* AuPAs (space group P213): WC formation enthalpy 0.06 eV/atom
* C11b niobium disilicide (space group I4/mmm, tetragonal), [100]–[001] shear strain: +6.75%: vdW-DF-cx electronic density of states near the Fermi level (within about 0.2 eV) 0.337 states/eV per atom, Fermi-surface average of v_F 6.448 10⁵ m/s, energy relative to the unstrained structure 37.97 meV per atom, shear stress component 12.10 GPa
* InAl3Sb4 (space group Fmmm): CHGNet 0.3.0 (machine-learned potential) (remark: doubtful) volume per atom 25.6 A^3/atom
* CrZn3 (space group I4/mmm, tetragonal), AFM stacking of FM (100) layers: HSE total magnetic moment per atom 0.00 μ_B/atom
* BaSrPBr (space group R3m): PET-OMat-S (machine-learned potential) elastic stiffness c44 13.88 GPa, ν_H 0.255, longitudinal wave speed c_L in a polycrystal 3.465 km/s, isotropic aggregate V_S 1.987 km/s, elastic Debye temperature θ_D 200.2 K
* Au4Ag3 (space group Immm): HSE volume per atom 17.6 A^3/atom
* Y4Ge3 (space group I-43d, cubic), at p = 1.5 GPa: PET-OMat-S (machine-learned potential) volume per atom 24.3 A^3/atom
* octafluoronaphthalene (C10F8), at p = 0.5 GPa: r²SCAN+D3(BJ) cell parameter a 8.727 Å, lattice parameter b 6.095 Å, D_calc 2.176 g cm⁻³, mean NN distance 1.339 Å, minimum first-shell coordination distance d_min of F 1.324 Å, first-shell F bond distance (max.) 1.335 Å
* In7GaSe5S3 (space group P3m1, trigonal): r²SCAN+D3(BJ) effective mass of electrons 0.20 m0
* Hf6NiBi2 (space group P-62m, hexagonal): HSE electronic density of states near the Fermi level (within about 0.2 eV) 0.449 states/eV per atom
* BaSrCu2Se2F2 (space group P4mm, tetragonal): SevenNet-l3i5 (machine-learned potential) volume per atom 19.8 A^3/atom
* SnGeSTe (space group Pm, monoclinic), uniaxial [010] strain of +1.5%: TM harmonic mean of the directional hole effective masses 0.257 m0